DFT results

crystal & case & method & remark & ¹⁷O C_Q [MHz] \\
\hline
amorphous InGaZnO4 (cooled at 270 K/ps) & O atom (bonded to 1 In, 1 Ga and 2 Zn; 3.48 Å from the defect) at interstitial H (charge +1; as a hydroxyl; nearest metals Ga at 2.5 Å, In at 2.7 Å, Zn at 3.0 Å, In at 3.2 Å and Ga at 3.6 Å) & HSE06 on r2SCAN geometries & such values missed their lab check; a learned potential made the glass; the sign means little, as η is near 1 & -3.48 \\